{"formula": "BaTa2O6", "sg": "P-31m", "xc": "GGA-PBEsol", "elastic constant C13 [GPa]": 52.09, "elastic constant C33 [GPa]": 93.26, "elastic constant C44 [GPa]": 30.84, "Poisson's ratio (Hill average)": 0.324, "longitudinal speed of sound in a polycrystal [km/s]": 4.539, "transverse speed of sound in a polycrystal [km/s]": 2.317}